Compound & Symmetry & Case & Functional & Calculated band gap E$_{g}$ [eV] \\
\hline
CsNaBr2 & P4/nmm & - & DFT-r2SCAN & 4.75 \\
Sr$_{2}$HfZrP$_{4}$ & No. 74 & - & DFT-HSE06 & 0.00 \\
NaCaTlGe & No. 216 & - & rev-vdW-DF2 & 0.00 \\
WCo4Ga3 & P4/mmm & - & DFT-HSE06 & 0.00 \\
WAlO$_{4}$ & No. 65 & - & DFT-PBEsol & 0.00 \\
HfCuCd & No. 189 & same cell size and shape as HfCuZn & DFT-PBEsol & 0.00 \\
Cu$_{2}$ZnSiSe$_{2}$Te$_{2}$ & No. 5 & - & DFT-HSE06 & 1.39 \\
RuCu$_{3}$Ga$_{5}$ & No. 119 & at 10 GPa & TPSS & 0.00 \\
Mo$_{2}$IrNiSi$_{2}$ & No. 216 & at 4 GPa & vdW-DF & 0.00 \\
Ni$_{3}$Cu$_{3}$Ga$_{2}$ & No. 47 & biaxial ε$_{∥}$ = +3%, (010) plane & r2SCAN+SOC & 0.00 \\
Cs$_{2}$InH$_{4}$F & No. 123 & - & r2SCAN+D3(BJ) & 1.47 \\
CaCu$_{2}$SiSe$_{3}$Te & No. 38 & Cm atomic arrangement with 41% mixed pairs & DFT-HSE06 & 1.94 \\
Rb₂TeSeS₄ & P1, no. 1 & uniaxial [001] strain of +2.4% & HSE03+SOC & 1.82 \\
ZrPb & No. 63 & - & HISS & 0.00 \\
CGe$_{14}$Si & No. 156 & - & SCAN & 0.00 \\
C$_{2}$Cl$_{16}$Si$_{6}$ & No. 2 & at 3 GPa & DD-RSH-CAM & 7.38 \\
NbSn4S8Se2 & P3m1 & - & DFT (LDA) & 0.00 \\
Hf$_{2}$NbB$_{6}$ & No. 191 & - & WC & 0.00 \\
Li$_{2}$HgGeS$_{2}$Se$_{2}$ & No. 42 & - & evGW0@r2SCAN & 2.64 \\
Pb$_{3}$CdSSe$_{3}$ & No. 44 & - & r2SCAN+rVV10 & 1.06 \\
LiGa$_{3}$ & No. 65 & same cell size and shape as ZnGa$_{3}$ & DFT (LDA) & 0.00 \\
Ni$_{2}$Cu$_{4}$Al & No. 160 & (0001)-plane biaxial strain: -2.4%, cell clamped out of plane & HSE03 & 0.00 \\
In$_{3}$TeS$_{2}$ & No. 164 & - & HSE06+D3(BJ) & 0.00 \\
Ca2HfSe4 & I4/mmm & - & DFT-HSE06 & 0.53 \\